| formula | symmetry | method | result |
|---|---|---|---|
| CeAuIn | #189 | DFT (r2SCAN) | bulk modulus 78 GPa |
| MnTi4S8 | #12 | DFT (r2SCAN) | mean Bader charge (Mn) 1.32 e; mean Bader charge (Ti) 1.80 e; mean Bader charge (S) -1.06 e |
| Cs2ReBr4Cl2 | #12 | r2SCAN+rVV10 | nearest neighbours (Re–Cl) 2.37 Å; nearest neighbours (Re–Br) 2.52 Å; nearest neighbours (Cs–Br) 3.65 Å |
| Zn4Ta2O9 | #2 | DFT (r2SCAN) | electron mass (at 16° from the normal to the ab plane) 1.5 m_e; electron mass (at 18° from a) 7.6 m_e; electron mass (at 8° from the normal to the ac plane) 23 m_e |
| Na2InAsTe4 | #10 | r2SCAN+rVV10 | quadrupole coupling size (As) 11.0 MHz; highest NQR line (As) 5.67 MHz |
| MgAg7Al4 | #164 | DFT (r2SCAN) | reflectance (450 nm) 65 %; reflectance (550 nm) 63 %; reflectance (633 nm) 61 %; reflectance (650 nm) 60 % |
| Sc5NS4 | #139 | DFT (r2SCAN) | daylight through a 10 nm film 70 %; width of hyperbolic range 0.26 eV; mean interband ε2 from 800 to 2500 nm 9.0 |
| C11H16ClN5O2 | #9 | r2SCAN+rVV10 shifted to the HSE06 gap | refractive index at 589 nm (along b) 1.67; refractive index at 589 nm (at 6° from c) 1.70; refractive index at 589 nm (nearly perpendicular to the bc plane) 1.84 |
| Ti4RhC2S | #187 | DFT (r2SCAN) | nearest neighbours (Ti–C) 2.14 Å; nearest neighbours (Ti–S) 2.48 Å; nearest neighbours (Ti–Rh) 2.67 Å |
| ScCrZn4 | #216 | DFT (r2SCAN) | magnetisation 0.38 T; spin polarisation at Fermi level -83 % |
| face-centered cubic potassium | - | DFT (r2SCAN) | electrons per atom (filled shells, K 3p) 6.0; band centre from the Fermi level (filled shells, K 3p) -16.33 eV |
| La2UN4 | #55 | DFT (r2SCAN) | elastic constant (C44) 88.7 GPa; elastic constant (C55) 35.9 GPa; elastic constant (C66) 71.9 GPa |
| CaNi2Zn3 | P6/mmm | DFT (r2SCAN) | colour CIELAB (L*) 79; colour CIELAB (a*) 2; colour CIELAB (b*) 4; colour CIELAB (C*) 4 |
| Nd6Si4S17 | #2 | DFT (r2SCAN) | distance to the next valence band 0.00 eV |
| Rb2Li2HfTe4 | C222 | r2SCAN + SOC | r2SCAN gap with the coupling 2.05 eV |
| KGaPaBr6 | #163 | r2SCAN+rVV10 | mean Bader charge (K) 0.86 e; mean Bader charge (Ga) 0.70 e; mean Bader charge (Pa) 2.32 e; mean Bader charge (Br) -0.65 e |
| Sr3Pt3Bi4 | #220 | r2SCAN+rVV10 | computed band gap with spin-orbit coupling 0.00 eV |
| Sc2AgGa3 | #25 | DFT (r2SCAN) | energy of formation -0.6 eV/atom |
| RbNaTiO3 | #15 | DFT (r2SCAN) | quadrupole coupling size (Na) 2.10 MHz; highest NQR line (Na) 1.05 MHz; field gradient Vzz (Ti) -1.92 ×10²¹ V/m²; field gradient's asymmetry (Ti) 0.75; quadrupole coupling size (Ti) 11.5 MHz; highest NQR line (Ti) 2.31 MHz |
| Ba2CeNbO6 | C2/m | r2SCAN+U shifted to the HSE06 gap | refractive index at long wavelengths 2.03; electronic permittivity 4.13; refractive index at 589 nm 2.09; birefringence at long wavelengths 0.018; birefringence at 589 nm 0.033; onset of direct absorption at 1 per μm 4.41 eV |
| Cu2InAlS4 | #82 | DFT (r2SCAN) | hole mass (in the ab plane) 1.6 m_e; hole mass (along c) 1.3 m_e |
| MgW4O12 | #1 | r2SCAN+U | electron mass (at 20° from [1−10]) 0.62 m_e; electron mass (at 23° from [110]) 1.4 m_e; electron mass (along c) 32 m_e |
| BaIr2SnSb | #11 | DFT (r2SCAN) | resistivity times mean free path along worst axis 39.9 ×10⁻¹⁶ Ω m² |
| C16H12N4S2 | #2 | r2SCAN+rVV10 shifted to the HSE06 gap | computed onset above band gap 0.14 eV; onset of direct absorption at 10 per μm 3.31 eV; direct absorption at 589 nm 0.00 per μm; efficiency of an ideal solar cell 0.5 μm thick by direct absorption 6.1 % |